| compound | system | theory | remark | passivation reaction energy (negative if exothermic) exchanging atoms with hcp Mg and tetragonal In (Fermi level at mid-gap of InP) [eV] |
|---|---|---|---|---|
| an In dangling bond (backed by two P and one O) with Mg in place of the In near the interface of Al2O3 on In-terminated InP(001) | 0.4 Å into the InP from interface 1, the upper cation-terminated (001) face of InP against Al2O3 | HISS | one site in one model; includes a wider rearrangement of the stack; a hybrid's energy for a metal is a doubtful reference; not checked against measurements | -1.56 |